| Compound | Space group | Method | Remark | Magnetic moment [μB per atom] |
|---|---|---|---|---|
| monoclinic Ga₂Co₂O₅ | C2/m, monoclinic | r²SCAN+U | - | 0.00 |
| Ni6SnTeSe | I4mm | r2SCAN | the magnetic order is undecided | 0.03 |
| rhombohedral HoLiS₂ | R3̄m, rhombohedral | r2SCAN | 4f moments left out | 0.00 |
| δ-Al₃Ni₂ | - | r2SCAN | - | 0.00 |